DFT results

Calculations on a (110)-oriented surface of thortveitite (Sc2Si2O7) (space group C2/m, monoclinic) (15.2 Å thick film) with PBEsol yield a conduction band minimum below the vacuum level of 3.14 eV. With LDA, we obtain for a (11-20)-oriented surface of Zn2SSe (space group P3m1, trigonal) (7.7 Å thick film) a conduction band minimum below the vacuum level of 3.78 eV. With r²SCAN, we obtain for a (11-20)-oriented surface of potassium zinc arsenide (K4ZnAs2) (space group R-3m, rhombohedral) (8.5 Å thick film) a conduction band minimum below the vacuum level of 2.33 eV. Calculations on a (11-20) film of AlN (about 11 Å thick, with In for the outermost Al) with PBE yield a conduction band minimum below the vacuum level of 3.76 eV. Calculations on a (010)-oriented surface of AgGaSeTe (space group Cc, monoclinic) (8.6 Å thick film) with vdW-DF-cx yield a conduction band minimum below the vacuum level of 3.87 eV. In experiments on Y2O3 (Ia-3), the electron affinity is 1.84 eV. With optB88-vdW, we obtain for a (001)-oriented surface of yttrium oxide (Y2O3) (space group P-42_1c, tetragonal) (11.7 Å thick film) a conduction band minimum below the vacuum level of 1.44 eV. Calculations on a (100)-oriented surface of Bi2O2Se (space group I4/mmm, tetragonal) (7.7 Å thick film) with r²SCAN yield a conduction band minimum below the vacuum level of 3.30 eV. With PBEsol, we obtain for a (010)-oriented surface of MgCd3S2Se2 (space group Cm, monoclinic) (10.5 Å thick film) a conduction band minimum below the vacuum level of 4.25 eV. Calculations on a 2D sheet of ZrPI (space group P3m1, trigonal) (1-layer) with AM05 (remark: doubtful) yield a conduction band minimum below the vacuum level of 4.65 eV. Measurements on Sb2Se3 (Pnma) find an electron affinity of 4.15 eV. Calculations on a 2D sheet of Sb2Se3 (space group Pnma, orthorhombic) (2L) with PBE+D3(BJ) yield a conduction band minimum below the vacuum level of 4.22 eV. With r²SCAN+rVV10, we obtain for a 2D sheet of MoSSe (space group P-3m1, trigonal) (4L) a conduction band minimum below the vacuum level of 4.73 eV. Calculations on a 2D sheet of BiInSb4Te9 (space group Cm, monoclinic) (1-layer) with PBE+D3(BJ) (remark: doubtful) yield a conduction band minimum below the vacuum level of 4.55 eV. Calculations on a (11-20)-oriented surface of gallium aluminum phosphide (GaAl2P3) (space group P3m1, trigonal) (7.7 Å thick film) with HSE06@PBE yield a conduction band minimum below the vacuum level of 4.07 eV. Calculations on a (100)-oriented film of intermetallic KMgBi (film thickness ~7 Å, plane indexed on the ordered lattice, Tl replacing the outermost K atoms) with PBEsol yield a conduction band minimum below the vacuum level of 4.22 eV. Measurements on ZnTe (cubic, F-43m) find an electron affinity of 3.5 eV. Calculations on the (110) surface of ZnTe (space group F-43m) (17.5 Å film) with PBE+D3 yield a conduction band minimum below the vacuum level of 3.59 eV. Calculations on a (100)-oriented surface of AlNO4 (space group I-4, tetragonal) (4.6 Å thick film) with PBE yield a conduction band minimum below the vacuum level of 4.67 eV.